DFT results

[r2SCAN] KRbHgTe (space group F-43m, No. 216): average volume per atom = 38 Å3/atom
[r2SCAN] Sc3InN4 (space group C2/m, No. 12): lattice parameter a = 10.62 angstrom, cell parameter along the b axis = 3.218 angstrom, c = 5.557 angstrom, density = 5.427 g cm⁻³, average nearest-neighbor distance ⟨d_NN⟩ = 2.234 angstrom, angle between the a and c axes of the conventional cell = 99.77 °
[vdW-DF3-opt1] VPd (space group P4/mmm, No. 123): basal-plane ρλ = 6.869 10⁻¹⁶ Ω m², ρλ along the c-axis = 7.426 10⁻¹⁶ Ω m²
[PBEsol on HSE06 bands+SOC] In2BP3 (space group I-4m2, No. 119), -0.5% (001) biaxial strain: μ_n (directional avg., T = 300 K) = 163.1 cm² V⁻¹ s⁻¹, average in-plane electron mobility at 300 K (strain plane) = 202.2 cm² V⁻¹ s⁻¹, electron mobility perpendicular to the strained plane at 300 K = 84.98 cm² V⁻¹ s⁻¹, isotropically averaged hole mobility (T = 300 K) = 283.6 cm² V⁻¹ s⁻¹, hole mobility at 300 K averaged over directions in the strained plane = 283.1 cm² V⁻¹ s⁻¹, μ_h (300 K, perpendicular to the strained plane) = 284.7 cm² V⁻¹ s⁻¹
[PET-MAD-S 1.6 (machine-learned potential)] Y2Te3 (space group R-3c, No. 167): average volume per atom = 36 Å3/atom
[PBEsol] CsRb3TlBr5 (space group P1, No. 1): density = 4.086 g cm⁻³, average nearest-neighbor distance ⟨d_NN⟩ = 3.337 angstrom, lattice parameter a = 6.880 angstrom, cell parameter along the b axis = 8.388 angstrom, c = 8.394 angstrom, average bond length from Cs to its 6 closest atoms = 3.507 angstrom
[rev-vdW-DF2] ScPdSn (space group F-43m, No. 216): average DOS within approximately ±0.2 eV of the Fermi level = 0.964 states/eV per atom, mean Fermi velocity ⟨v_F⟩ = 3.277 10⁵ m/s, Voigt–Reuss–Hill shear modulus = 32.21 GPa, Young's modulus E in the Hill approximation = 87.20 GPa, elastic stiffness constant C11 = 146.6 GPa, elastic stiffness constant C12 = 75.56 GPa
[rVV10] Ta2VRh (space group P4/mmm, No. 123): average volume per atom = 16 Å3/atom
[r2SCAN] AgLu2AsSe2 (space group I-4m2, No. 119): CBM effective mass = 0.87 m0
[PBEsol] LaCu3Si (space group P4mm): compression modulus = 106 GPa
[LDA] K2CdCl4 (space group C2/m) (remark: doubtful: it relaxed to a cell whose proportions differ from the given one's by over 8%): hole conductivity effective mass (directional harmonic mean) = 1.196 m0, Voigt–Reuss–Hill shear modulus = 14.57 GPa, Young's modulus E in the Hill approximation = 37.49 GPa, highest zone-center phonon frequency of the computed cell = 246.1 1/cm, Hill-averaged Poisson ratio = 0.286, aggregate compressional wave velocity V_P = 3.908 km/s
[r2SCAN] Hf2TiCoV4Ge4 (space group Amm2, No. 38), under 15 GPa pressure: average DOS within approximately ±0.4 eV of the Fermi level = 0.634 states/eV per atom